DFT results

Formula & Space group & Method & Enthalpy of formation [eV atom⁻¹] \\
\hline
MnAl$_2$AsO$_8$ & Cmmm & r2SCAN+U & -2.2 \\
Ta2WFe & Fm-3m & DFT-r2SCAN & 0.0 \\
strontium lanthanum rhodium arsenide SrLa$_2$Rh$_4$As$_4$ & Pmmm & DFT-r2SCAN & -1.1 \\
YTiSi & Pnma & DFT-r2SCAN & -0.7 \\
Rb-Au-Bi compound Rb$_2$AuBi & Cmcm & r2SCAN+rVV10 & -0.5 \\
BaSr2In2As4 & C2/m & r2SCAN+rVV10 & -1.0 \\
SrPd(SO4)2 & R-3 & DFT-r2SCAN & -1.7 \\
Nb-Cr-Fe compound Nb$_6$Cr$_5$Fe & Immm & DFT-r2SCAN & 0.1 \\
SrTeSe$_2$ & P1 & r2SCAN+rVV10 & -1.1 \\
technetium silicide Tc$_5$Si$_3$ & I4/mcm & DFT-r2SCAN & -0.4 \\
NaH$_3$F$_4$ & R$\bar{3}$c & DFT-r2SCAN & -2.0 \\
Na2MgF4 & Pbam & DFT-r2SCAN & -3.3 \\
IrCe$_{3}$I$_{3}$ & I4$_{1}$32, No. 214 & r2SCAN+rVV10 & -1.3 \\
SrAg2PdF6 & P21/c & DFT-r2SCAN & -2.1 \\
AmPd2Au3 & P6/mmm & DFT-r2SCAN & -0.5 \\
YScTeSe & R3m & DFT-r2SCAN & -1.7 \\
Hf-Zn-Ga compound HfZnGa & P6$_3$/mmc & DFT-r2SCAN & -0.4 \\
RbNa(NH$_2$)$_2$ & Pnma & r2SCAN+rVV10 & -0.5 \\
yttrium iridium germanide Y$_3$Ir$_2$Ge$_2$ & Pbcm & DFT-r2SCAN & -1.0 \\
Y-Mg-Ru compound Y$_6$MgRu$_2$ & Immm & DFT-r2SCAN & -0.2 \\
La-Sc-Au-Al compound La$_2$ScAu$_4$Al$_3$ & P$\bar{4}$m2 & DFT-r2SCAN & -0.8 \\
cesium rubidium protactinium oxide CsRb$_2$PaO$_4$ & C2/m & DFT-r2SCAN & -2.6 \\
La2Rh2Sn & C2/c & DFT-r2SCAN & -0.9 \\
Ce2UN4 & Pbam & DFT-r2SCAN & -1.7 \\